First-principles data

| crystal | space group | system | method | remark | result |
|---|---|---|---|---|---|
| PbCs2Br2ClI | I4mm | - | PBEsol | - | V/N 44.2 Å³ per atom |
| Au2LiNaF8 | C2/m | +3.6% biaxial strain in the (001) plane, other dimensions held | PBE0 | - | theoretical E_gap 5.37 eV |
| VHf3N4 | Pmmm | on the lattice of Hf3TiN4 | r2SCAN+rVV10 | - | theoretical E_gap 0.00 eV |
| V2B3 | Cmcm | +2% biaxial strain in the (001) plane | HSE06 | - | electronic DOS in a window of about ±0.2 eV centered on the Fermi energy 0.306 states/eV per atom; strain energy per atom 14.27 meV atom⁻¹; mean in-plane stress (negative in compression) 13.59 GPa |
| ordered Hf0.5Zr0.5Zn | P4/mmm | - | HSE06 | - | K_0 115 GPa |
| TiHfCSb | P-6m2 | - | r2SCAN+D3(BJ)-ATM+SOC | - | electronic DOS in a window of about ±0.2 eV centered on the Fermi energy 0.534 states/eV per atom |
| ordered Ge0.375Si0.625 | P-4m2 | +2.4% biaxial strain in the (110) plane | PBEsol | - | strain energy per atom 11.12 meV atom⁻¹; mean in-plane stress (negative in compression) 3.446 GPa |
| LaPdPb2Si | I4mm | - | PBEsol | - | ΔE_f -0.45 eV per atom |
| CsO4I | I41/amd | - | SG4 | - | electron band mass 0.72 m0 |
| AgCuBa2N | P4/mmm | - | SOGGA | - | theoretical E_gap 0.00 eV |
| HfAu2Al | P63/mmc | - | PET-OMat-S (machine-learned potential) | without LO-TO splitting | highest optical phonon frequency at Γ 269 cm-1 |
| GaAl2Ag3Sc3Li3 | Imm2 | -1% biaxial strain in the (001) plane | r2SCAN+D3(BJ)-ATM | - | strain energy per atom 1.223 meV atom⁻¹; mean in-plane stress (negative in compression) -1.196 GPa |
| Ta2RuCu | Cmmm | - | HSE06 | - | ΔE_f -0.14 eV per atom |
| Nb2Si3C5 | P3m1 | - | OFR2 | - | V/N 11.9 Å³ per atom |
| orthorhombic SiS2 | Ibam | +3.6% shear strain between [100] and [010] | rev-vdW-DF2 | - | theoretical E_gap 2.51 eV |
| Sn2CaBr6 | R-3m | - | r2SCAN+rVV10 | - | reciprocal of the direction-averaged inverse hole effective mass 1.947 m0 |
| TlRb4F5 | I4 | - | PBEsol | - | ε(0) 11.9 |
| ordered Sn0.125Si0.875 | P3m1 | -2.4% uniaxial strain along [1-100] | AM05 | - | V/N 21.3 Å³ per atom |
| RbMgSb | P4/nmm | at 1.5 GPa | r2SCAN | without LO-TO splitting | highest optical phonon frequency at Γ 272 cm-1 |
| ordered AlAs0.2Sb0.8 | I-4m2 | - | HSE06 | - | theoretical E_gap 1.58 eV |
| Li2SiN2 | I4/mmm | on the lattice of Li2CN2 | B3PW91 | - | theoretical E_g (direct) 3.067 eV |
| BiRb2CsF6 | R3 | -0.5% biaxial strain in the (0001) plane | PET-MAD-S 1.6 (machine-learned potential) | - | strain energy per atom 0.156 meV atom⁻¹; mean in-plane stress (negative in compression) -0.210 GPa |
| IrW3 | Pm-3n | - | WC | - | electronic DOS in a window of about ±0.2 eV centered on the Fermi energy 0.943 states/eV per atom |
| ScZr2Al | P4/mmm | - | vdW-DF-cx | doubtful | mean Fermi speed 2.296 10⁵ m/s |